Simulation summary

formula & case & functional & result \\
\hline
germanium carbide & atomically thin sheet, 180°-twisted bilayer with C in the hollow position & rev-vdW-DF2 & ionization potential 5.14 eV \\
molybdenum(IV) selenide & atomically thin sheet, bilayer, 180° twist, Se on top of Mo & PBE+D3(BJ) & conduction band minimum below the vacuum level 3.95 eV \\